We ran r2SCAN+rVV10 on bis(cyclopentadienyl)cobalt adsorbed on a full inhibitor layer of butanethiol (bound by BuSH → C4H9S* + ½ H2; 5.7 per nm²), less one molecule per cell, on bare Ru(0001) slab (A = 1.57 nm² per cell) (remark: not checked against measurements) and found that its energy change on adsorption of the intact molecule (negative if bound) is -0.53 eV.
We ran transition-state theory on optB88-vdW//r2SCAN+rVV10 on RuO4 adsorbed on a full inhibitor layer of acetic acid (bound by AcOH → C2H3O2* + ½ H2; 5.6 per nm²), less one molecule per cell, on bare TiN(100) (1.78 nm² cell, gas at 10 Pa) (remark: not checked against measurements; its electronic state is in doubt; with estimated vibrations) and found that its log10(θ) at adsorption-desorption equilibrium for the intact molecule, 250 °C, reactions ignored is 0.0.
When the reaction HfCl4 → HfCl3* + Cl* at a full inhibitor layer of imidazole (bound by imidazole + OH* → C3H3N2* + H2O; 3.3 per nm²) on a-HfO₂ with a surface OH coverage of 6.7 per nm² (at a gas pressure of 10 Pa, in a 1.19 nm² simulation cell) is calculated with transition-state theory on HSE06-D3(BJ)//r2SCAN+rVV10 (remark: not checked against measurements; from a constrained structure, not a true saddle; one patch of a glass that a learned potential made; the product can fall back, so it assumes a further step that takes 1 s; with estimated vibrations), the log10 of the site-normalised net rate (s⁻¹) at 150 °C, parallel reactions not considered is -4.8, the log10 of the site-normalised net rate (s⁻¹) at 250 °C, parallel reactions not considered is -3.6 and the log10 of the site-normalised net rate (s⁻¹) at 350 °C, parallel reactions not considered is -2.9.
We ran optB88-vdW//r2SCAN+rVV10 on H2O adsorbed on a full inhibitor layer of 1,2,4-triazole (bound by triazole → C2H2N3* + ½ H2; 5.4 per nm²) on bare Cu(111) slab (A = 1.48 nm² per cell) (remark: r2SCAN+rVV10 missed its lab check on layers' densities and losses; includes a rearrangement of the surface) and found that its energy change on adsorption of the intact molecule (negative if bound) is -0.20 eV.
We ran r2SCAN+rVV10 on the reaction O-[C3H9Si]* + Ir(MeCp)(chd) → O-Ir(chd)* + [C3H9Si]MeCp (Ir(MeCp)(chd) = (1,3-cyclohexadiene)(methylcyclopentadienyl)iridium) at a full inhibitor layer of (dimethylamino)trimethylsilane (bound by SiMe3(NMe2) + H* → SiC3H9* + C2H7N; 2.8 per nm²) on a-SiO₂ with a surface OH coverage of 4.1 per nm² (A = 1.45 nm² per cell) (remark: not checked against measurements; from a constrained structure, not a true saddle; one patch of a glass that a learned potential made; the slab has a lower form) and found that its apparent barrier (transition state vs. separated reactants) is 3.89 eV and its energy barrier with respect to the adsorbed state is 4.51 eV.
We ran transition-state theory on r2SCAN+rVV10 on MoOCl4 adsorbed on W(110) with a (2×1) overlayer of 0.5 ML O in threefold hollow sites (at a gas pressure of 10 Pa, in a 1.13 nm² simulation cell) (remark: not checked against measurements; a structure isn't fully relaxed; includes a rearrangement of the surface) and found that its log10(θ) at adsorption-desorption equilibrium for the intact molecule, 250 °C, reactions ignored is 0.0.